First-principles data

| Crystal | System | Theory | Remark | Vacancy-hop activation energy relative to Cu self-diffusion (migration barrier difference minus binding energy) [eV] |
|---|---|---|---|---|
| Ru substituted at the Cu position in non-crystalline Cu50Ta50 | mean value over the sites sampled | r²SCAN | this method missed its lab check; a learned potential made the glass; only 2 sites gave a value; sites were chosen for an easy hop of the host's atom | 0.02 |